Simulation summary

DFT-PBEsol predicts that L12 CrPt₃ (-3% isotropic strain within the (110) plane) has an electronic DOS in a window of about ±0.2 eV centered on the Fermi energy of 1.070 states/eV per atom, a Fermi-surface average of vF of 3.354 10⁵ m/s, a near-EF spin polarization of 58.54 %, a maximum spin magnetic moment on a single atom of 2.611 μB, a magnetocrystalline anisotropy per atom (positive favours an easy axis over an easy plane) of -0.635 meV per atom and a MAE per unit volume (positive for easy-axis anisotropy) of -7.261 MJ/m³. When unstrained CrPt3 (Pm-3m) is measured, the ordered moment is 2.22 μB (for Cr, 300 K, ordered alloy). BEEF-vdW predicts that Pt₅RuZn₄ (P4/mmm, tetragonal) has a volume per atom of 15 A^3/atom. DFT-PBEsol gives Hf6Co4Cu5Au (Amm2) (at 16 GPa) an electronic DOS in a window of about ±0.4 eV centered on the Fermi energy of 0.699 states/eV per atom. SCAN0 gives In3Ga2P3Sb2 (Imm2) a theoretical band gap of 1.2 eV. DFT (LDA) predicts that La₄Te₃ (R3̄m, rhombohedral) has a volume per atom of 34 A^3/atom. DFT-HSE06 gives Sr₃Ta₂TiO₉ (P3̄m1, trigonal) ([112̄0] axis strained uniaxially by -2.4%) a volume per atom of 13 A^3/atom. DFT-r2SCAN predicts that RuCuAl₄ (P4/mmm, tetragonal) (+2.25% (001) biaxial strain, out-of-plane dimension fixed) has an electronic DOS in a window of about ±0.2 eV centered on the Fermi energy of 0.439 states/eV per atom, a strain energy per atom of 12.05 meV per atom and a half-trace of the in-plane stress tensor (compression negative) of 5.042 GPa. N12-SX gives LiICl₂ (P6₃/mmc, hexagonal) a theoretical lowest direct bandgap of 2.148 eV, an orientationally averaged effective hole mass (harmonic average) of 0.959 m_e and a median of the energy distribution of optical transitions of 9.192 eV.